Calculated properties

1. two-thirds H-terminated, one-third I-terminated Si(111) surface held at −2.5% strain: r2SCAN ionization potential 4.87 eV, electron affinity 4.41 eV
2. ⅔ F + ⅓ H on diamond (111): DFT-HSE06 ionization potential 7.29 eV, electron affinity 1.97 eV